Calculated properties

We ran r2SCAN+rVV10 on the reaction H2S(g) → S(surface) + H2(g) on initially clean Al(100) after adsorption of 3.1 S atoms per nm² (lateral cell area of 1.27 nm²) (remark: this method missed its lab check; a rebuilt layer, which a real surface needn't reach) and found that its avg. reaction energy, zero to current coverage is -1.88 eV.

We ran CCSD(T)//ωB97X-D3(BJ) on the gas-phase protolysis MoCl5 + PH3 → Mo(PH2)Cl4 + HCl (remark: the same calculation in ωB97M-V missed its lab check on activation energies; its basis overbinds saddles with such heavy atoms, so the barrier is probably too low) and found that its 298 K activation enthalpy for the doublet channel measured from the separated-reactant asymptote is 54.8 kJ/mol.

When Ag on Si's site at the Frank partial of interstitial type in Si (Fd-3m) (Burgers vector 1/3⟨111⟩, line along ⟨110⟩, fault plane (111), core structure: 5/7 ring, with every atom fourfold, one defect per 15.4 Å of line) is calculated with r2SCAN meta-GGA (remark: this method missed its lab check), the segregation energy from the bulk (charge state 0) to the dislocation core (charge state -1), Fermi level at mid-gap, sign chosen so that positive means attraction is 2.25 eV and the binding energy to the dislocation in charge state -1 (positive = attractive) is 2.41 eV.

When a SnS-type SiGeSeTe monolayer in which Si and Se sit on the upper side and Ge and Te on the lower side (without the polar distortion, at its own equilibrium lattice) is calculated with DFT-LDA (remark: not checked against measurements; the gap closes away from the polar form, so it's sensitive to the k-mesh; the gap closes, so it's sensitive to the k-mesh), the total energy with respect to the polar structure is 76.31 meV per 4-atom cell.

When the reaction GeCl3* + H* → GeCl2* + HCl(g) (elimination from an adsorbed fragment; the group's Cl leaves with the other site's H) at neighbouring atoms of two dimers in one row (Ge-GeCl3 and Ge-H) on Ge(001)-(2×1) with all other surface sites capped by H (2.56 nm² slab cell) is calculated with RPBE//r2SCAN+rVV10 (remark: not checked against measurements), the best-site reaction energy, products separated is 0.78 eV.

We ran r2SCAN ΔSCF on r2SCAN+rVV10 geometries on an O atom (in C3H9O2Si; bonded to C and Si; accepting an H bond from O; one of 2 alike) of the adsorbed product of the step O-H* + SiMe(OMe)3 → O-SiMe(OMe)2* + MeOH on hydroxylated α-cristobalite SiO2(101) (single silanols, 4.9 OH/nm²) (adsorption density 0.61 nm⁻²) (remark: not checked against measurements; the product may have lower forms) and found that its core-level O 1s binding-energy shift (relative to O bonded to C and Si in gaseous SiMe(OMe)3) is 0.59 eV, its initial-state part of the O 1s shift (relative to O bonded to C and Si in gaseous SiMe(OMe)3) is 1.37 eV and its final-state (screening) part of the O 1s shift (relative to O bonded to C and Si in gaseous SiMe(OMe)3) is -0.78 eV.

We ran ωB97M-V/SMD//B3LYP-D4 with no outer waters on aqueous [Cu(C6H12NO4)(H2O)2]⁺ (distorted octahedral, doublet, ligand bound by 2 alcohol OH, 1 amine N and 1 carboxyl O, protonated at coordinated alcohol O ×2; ligand, in any protonation state: bicinate) and found that its E(HOMO) is -9.781 eV, its LUMO eigenvalue (state may have diffuse character) is -0.560 eV, its continuum solvation energy is -350.2 kJ/mol and its dipole moment in the center-of-mass frame is 13.86 D.

When NH3 adsorbed on Mo(110) precovered with 2.3 acac per nm² (1.75 nm² cell, acac: acetylacetonate) is calculated with rev-vdW-DF2 (remark: the layer has a lower arrangement that the search missed), the shortest N–Mo bond length between adsorbate and surface is 2.29 Å and the longest N-H bond length in the adsorbate is 1.03 Å.